DFT results

- sinoite (disilicon dinitride oxide), Al substitutional on Si, charge +1, spin 1, about C1 symmetry, nucleus: Si with 1 O at 1.60 Å and 3 N at 1.70 to 1.77 Å, 1.77 Å from the atom with the most spin, mean of 2 alike: HSE06 hybrid DFT (remark: the isotropic part lacks core polarization) ²⁹Si principal hyperfine coupling constant (smallest in magnitude) 11.7 MHz, intermediate-magnitude principal value of the ²⁹Si hyperfine tensor 12.1 MHz, ²⁹Si HF tensor principal value Aii (largest in magnitude) 12.4 MHz
- otherwise hydrogen-saturated 2×1 silicon (001) surface, band of the antisymmetric C-H stretch of CH3 bonded to Ge (2 modes per cell) at the reacting site after the step SiH3CH3(g) → SiH3* + CH3* (at the two atoms of one dimer (bare Ge and bare Ge)), cell area 2.4 nm²: rev-vdW-DF2 (remark: not checked against measurements; the product may have lower forms) IR intensity per cell with the field normal to the surface 0.2 km/mol
- the gas-phase ion-pair formation e⁻ + SiMe3(OCH2CF3) → SiMe3⁺ + OCH2CF3⁻ + e⁻: r²SCAN-D4//ωB97X-D3(BJ) (remark: not checked against measurements) minimum energy thermochemically required for the reaction at 0 K 8.75 eV
- V_O near the a-SiO2/a-InGaZnO4 interface, model 2, mixed In/Si coordination (2 In, 1 Si), 0.5 Å inside a-InGaZnO4 from interface 2: r2SCAN meta-GGA (remark: one site in one model; one charge is only metastable; the defect moves or rebonds away from this site; not converged with the cell's size; a lower structure may be missing; the same calculation in HSE06 missed its lab check) Fermi level above the amorphous InGaZnO4 VBM at which charge states +2 and +1 have equal formation energy 3.50 eV
- amorphous InGaZnO4, Zn atom (neighbours O at 1.95, 1.97 and 2.00 Å; H at 1.63 Å; nearest metal Ga at 2.83 Å; 1.63 Å from the defect) at an O vacancy holding two H (charge 0; as two H on metals; the missing O was bonded to 1 In, 1 Ga and 1 Zn; nearest metals Ga at 1.8 Å, Zn at 2.2 Å, In at 2.3 Å, Zn at 2.8 Å and Ga at 3.6 Å): r2SCAN meta-GGA (remark: not checked against measurements; a learned potential made the glass; includes a lasting rearrangement of the glass; with the core hole its sign may differ) initial-state chemical shift of the Zn 1s binding energy from its mean in the defect-free film 0.57 eV, initial-state contribution to the Zn 1s binding energy shift, referenced to the same atom with no defect present 0.12 eV
- bare TiN(100), reaction Ru(chd)(CO)3 → C9H7O3Ru* + H* (by C-H scission, with the H going to the surface's N; Ru(chd)(CO)3 = tricarbonyl(1,3-cyclohexadiene)ruthenium), 1.16 nm² cell: r²SCAN+rVV10 dTS(H–N) of the bond formed in the reaction 1.27 Å, C–H separation at the saddle point for the bond that breaks 1.45 Å, lower bound for the imaginary normal-mode frequency of the first-order saddle point 1259 cm⁻¹
- an isolated pair of neutral Mn and In atoms, lowest electronic state found, relative to the separate atoms: scalar-relativistic MP2 (remark: not checked against measurements) interatomic potential at 2.4 Å 0.472 eV, interatomic potential at 2.6 Å 0.060 eV
- gas-phase reaction GeMe(OH)3 → Ge(OH)3 + Me: a collision-limit estimate on r²SCAN-D4//PBE0-D3(BJ) (remark: not checked against measurements) log10 of the upper limit to the high-pressure-limit rate constant (s⁻¹) at 200 °C -15.7, log10 of the upper limit to the high-pressure-limit rate constant (s⁻¹) at 300 °C -9.7, log10 of the upper limit to the high-pressure-limit rate constant (s⁻¹) at 400 °C -5.5
- GaMe3 adsorbed on amorphous Al2O3 with 7.2 OH per nm², 0.90 intact molecules per nm²: HSE06-D3//r²SCAN+rVV10 (remark: not checked against measurements; one small patch, and a learned potential made the glass; the surface is metastable, as it has a lower form; a bond of the surface opens) adsorption energy, negative when adsorption is favourable -1.38 eV
- the aqueous conversion of [Mo(OH)3(H2O)3]⁺ (distorted octahedral, triplet) to [Mo(OH)3(H2O)2]⁺ (trigonal bipyramidal, triplet), balanced by liquid water: r²SCAN-D4/SMD//B3LYP-D4 with no outer waters (remark: not checked against measurements) ΔG⦵ at 25 °C 0.6 kJ mol⁻¹
- the gas-phase dissociative electron attachment e⁻ + SnF2Br → SnF2⁻ + Br: ωB97M-V//ωB97X-D3(BJ) (remark: not checked against measurements) minimum energy thermochemically required for the reaction at 0 K -0.07 eV
- bare Mo(110) slab, reaction IMe → C5H7N2* + H* (by C-H scission; IMe = 1,3-dimethylimidazol-2-ylidene), 1.12 nm² supercell: r²SCAN+rVV10 (remark: this method missed its lab check on barriers) surface reaction barrier starting from the adsorbed state 0.97 eV, energy of the transition state with respect to the separated reactants -2.71 eV
- P21/c ZrO2 with 12.5% of the cations replaced by La, charge-balanced by O vacancies at 3.12% site concentration, fully relaxed, single Zr28La4O62 SQS: r²SCAN+rVV10 mean Z* of La 4.30 e, mean Z* of Zr 5.25 e, mean Z* of O -2.65 e
- aqueous cleavage of the Si-O bond of SiF2-O in the ring SiF2O(SiH2O) (a cluster model of strained SiO2) by water, microsolvated by 3 additional waters, in pure water, associative channel: LC-ωPBE-D3(BJ)/SMD//B3LYP-D4 (remark: this method missed its lab check) ΔG(separated reactants → reactant complex) at 25 °C 25.9 kJ mol⁻¹, Gibbs free energy at 25 °C of adduct intermediate Int1 referenced to the infinitely separated reactants -37.5 kJ mol⁻¹, ΔG of the second intermediate vs. separated reactants (adduct, 25 °C) -42.3 kJ mol⁻¹, product-complex free energy at 25 °C, referenced to the free reactants -112.2 kJ mol⁻¹
- H interstitial near the amorphous ZrO2/amorphous Al2O3 interface, amorphous Al2O3 layer, 0.6 Å away from interface 1, bonded to 1 oxygen when the charge is +1, and to 1 aluminum and 1 zirconium when it is -1: HSE06 hybrid DFT (remark: one site in one model; a metastable level; the H stays a proton, with its electrons on the stack's own atoms; this method missed its lab check) Fermi level above the amorphous Al2O3 VBM at which charge states 0 and -1 have equal formation energy 2.98 eV, EC − Et (0/-1, a-Al2O3) 2.46 eV
- wurtzite aluminum nitride, Ta substitutional on Al: r²SCAN with HSE06 band edges zero-phonon transition energy for hole capture by the q = +1 defect 3.44 eV, lattice relaxation energy for hole capture by the +1 charge state 0.83 eV, average phonon energy for hole capture in charge state +1 86 meV, lower limit on the Huang–Rhys factor for hole capture by a center of charge +1 9.6, classical energy barrier for hole capture by multiphonon emission at charge +1 2.07 eV, full width at half maximum of the emission band at 300 K for hole capture at charge +1 0.65 eV
- interstitial Ir impurity in carbon-doped silicon oxide (SiCOH) with 2 CH3 per 3 Si, charge: 0, configurational average over supercells: r²SCAN+rVV10 on r²SCAN geometries (remark: not checked against measurements; the glass is a bond-switching model; a saddle is unconfirmed; a lower path may be missing) migration energy barrier to a distance of 10 Å, referenced to the lowest site 2.40 eV
- SiN:H (Si-rich, amorphous, H content 13 at.%, model Si52N56H16), reaction Si-N + H2O → Si-OH + H-N of one molecule with one Si-N bond, at one 1.73 Å bond picked as typical, with the attacked Si bonded to 1 H, 2 N and 1 Si, and the leaving N to 3 Si at angles of 108° and 127° to the bond: r²SCAN+rVV10 (remark: barely checked against measurements; the glass is a bond-switching model; other bonds change too; probably about 0.2 eV too low, to judge by coupled cluster on molecules; includes the molecule's move from another atom, where it may react more easily; the attacked bond doesn't fully break) energy barrier relative to the most stable pre-reaction complex at the bond 1.93 eV
- GaN(0001), with three Cl for every four top Ga atoms, etch step *GaCl + *N + HF(g) + HF(g) → *GaCl-F + *N-H + HF(g) (HF splitting its H-F bond over GaCl and N, with a second HF as the proton's relay), at a site where one N atom starts bonded to Ga at 1.93, Ga at 1.94, Ga at 1.95, Ga at 1.98 Å, 1.05 nm² cell: r²SCAN+rVV10 (remark: not checked against measurements; a higher saddle may lie on the way; other bonds change too; the polar slab has an unscreened field; the saddle covers only a later part of the step) E(TS) − E(adsorbed state) 1.86 eV, ETS − E_separated reactants 0.66 eV, largest cumulative energy rise from any state to a later one on the reaction and desorption pathway 1.86 eV
- NH2/NH-terminated β-Si3N4(0001) (6.0 NH2/nm², 6.0 NH/nm²), etch step (*N)2(*NH)ZrF + H2O(g) → (*N)2ZrF(OH)···*NH2 (H2O adding across the Zr-N back bond (to *NH); Zr in place of the reacting Si atom; the site also has a dative bond to *NH), 1.50 nm² surface cell: r²SCAN+rVV10 (remark: charges from the smooth valence density) Bader charge of the reacting Zr atom at the transition state 2.54 e, Bader charge of the reacting N atom at the transition state -1.79 e, Bader charge of the reacting O atom at the transition state -1.33 e, Bader charge of the reacting H atom at the transition state 0.59 e
- •N≡Ga3 center near the interface of Al2O3 on GaN(0001), 1.0 Å into the GaN from interface 2, the N face, (000-1), of GaN against Al2O3, total charge +1, reaction: among the atoms of N-H + H on an anion, a step that breaks N-H, O-H, Al-O, Al-O and Al-O and forms N-H, O-Al and O-H: r2SCAN meta-GGA (remark: one path at one site in one model; a more direct path may be much lower; more than one step, with one saddle converged; the reactants have a lower arrangement; only H's modes are counted; not checked against measurements) ZPE correction to the forward barrier (H) -0.153 eV, ZPE correction to the forward barrier (D) -0.109 eV, zero-point energy correction to the reverse barrier for hydrogen -0.156 eV, zero-point vibrational energy correction to the reverse activation barrier, deuterium isotope -0.111 eV, ZPE(final state) − ZPE(initial state), H isotope 0.003 eV, ZPE(final state) − ZPE(initial state), D isotope 0.002 eV
- a-SiO2 (4.1 OH/nm²), reaction Ru(tmm)(CO)3 → Ru(tmm)(CO)2* + CO (Ru(tmm)(CO)3 = tricarbonyl(trimethylenemethane)ruthenium) at a full inhibitor layer of CF3COOH (bound by CF3COOH + OH* → C2O2F3* + H2O; 3.4 per nm²), 1.45 nm² supercell: r²SCAN+rVV10 (remark: not checked against measurements; one patch of a glass that a learned potential made; the slab has a lower form) reaction energy to the adsorbed products, relative to the separated reactants 1.41 eV
- amorphous Al2O3 on (-201) β-Ga2O3, O atom (bonded to 3 Al at 1.76 to 2.08 Å; 4.8 Å from the defect's centre; 3.5 Å into the amorphous Al2O3 from the interface) at an O vacancy (charge 0; 5.4 Å into the amorphous Al2O3 from the interface) in a stack: PBEsol ΔSCF on HSE06 geometries (remark: atoms' shifts narrowly missed their lab check; one small model of the interface; the glass has partly ordered; includes this model's interface dipole) core-level O 1s binding-energy shift (relative to the mean line inside the β-Ga2O3 without the defect) -0.17 eV, initial-state part of the O 1s shift (relative to the mean line inside the β-Ga2O3 without the defect) -1.03 eV, final-state (screening) part of the O 1s shift (relative to the mean line inside the β-Ga2O3 without the defect) 0.86 eV
- cobalt disilicide (#225), B substitutional on Co: LAK + defect scattering theory (remark: not checked against measurements) dilute-limit defect resistivity per at.% 8.63 μΩ cm per at.%
- perovskite SrTiO3 with 1 Zr for Ti in 4 formula units, (110) film at +2% biaxial strain, space group P1: r²SCAN+rVV10 (remark: not checked against measurements; for one orientation of the dopants) largest oxygen shift from the ideal position 0.38 Å
- free pair of neutral scandium and platinum atoms, classical trajectories on the repulsive branch of the lowest potential curve found, at the stated c.m. energy: scalar-relativistic MP2 (remark: not checked against measurements; far from CCSD(T), as second order isn't enough) elastic momentum-transfer cross section Qm at 100 eV 4.12 Å²
- gas-phase reaction HfCl4 + cyclo[OSiH2OSiH2OSiH2] → Hf(OSiH2OSiH2OSiH2Cl)Cl3, second reactant: a molecular model of a siloxane ring of three Si; surface modeled: silica: ωB97X-D3(BJ) (remark: the new group bends back onto the metal, which a surface may not allow) molar reaction entropy ΔrS at T = 298 K and p = 1 bar -149.7 J/(mol K), ΔZPVE from reactants to products 2.9 kJ mol⁻¹
- Mn at the fcc Rh Σ9 (114)[1-10] symmetric tilt GB, substitutional at a Rh site 1.7 Å from the GB plane, one solute per 1.23 nm²: r2SCAN meta-GGA (remark: this method missed its lab check) E_seg vs. substitutional solute in bulk Rh (E_seg < 0: segregation favored) -0.08 eV
- a-In–Ga–Zn–O with cation ratio In:Ga:Zn = 3:1:1, O atom (bonded to 2 In, 1 Ga and 1 Zn; to 2 In and 1 Zn without the defect; 3.42 Å from the defect) at interstitial H (charge -1; as a hydroxyl; nearest metals Zn at 2.5 Å, Ga at 2.5 Å, Zn at 2.5 Å, In at 2.6 Å and In at 2.8 Å): r2SCAN meta-GGA (remark: not checked against measurements; a learned potential made the glass; it may ionize in a larger cell; metals trap two of the electrons, and in HSE06 such forms are almost never as stable as charge +1; includes a lasting rearrangement of the glass; without the cell's charged background, about 0.2 eV higher per unit of positive charge; with the core hole its sign may differ) initial-state chemical shift of the O 1s binding energy from its mean in the defect-free film 0.30 eV, initial-state contribution to the O 1s binding energy shift, referenced to the same atom with no defect present 0.91 eV
- TaH3* → TaH2* + H* on the Si-terminated TaSi2(10-12) surface: harmonic transition-state theory on RPBE//rev-vdW-DF2 (remark: the surface itself rearranges) log10 of the forward rate coefficient in s⁻¹ at 200 °C 11.5, log10 of the forward rate coefficient in s⁻¹ at 300 °C 11.8, log10 of the forward rate coefficient in s⁻¹ at 400 °C 12.0, 300 °C reverse rate constant per site at unit coverages, log10(k/s⁻¹) 12.0
- AlMe2Cl adsorbed on the bare IrO2(110) surface, 0.83 intact molecules per nm²: vdW-DF2 (remark: the thin slab distorts; at best metastable, as a reacted form is lower in r2SCAN+rVV10) shortest interfacial Al-O bond, adsorbate Al to substrate O 1.84 Å
- amorphous SiC:H dielectric whose H atomic fraction is 42% (represented by Si40C44H60), reaction Si-Si + HF → Si-F + H-Si of one molecule with one Si-Si bond, attack at Si bearing 3 C and 1 Si, leaving Si bearing 3 C and 1 Si at 101°, 110° and 119° to the reacting bond, one 2.47 Å bond chosen for low transition-state energy: r²SCAN+rVV10 (remark: not checked against measurements; the glass is a bond-switching model) ΔE(free molecule + empty glass → pre-reaction complex) 0.18 eV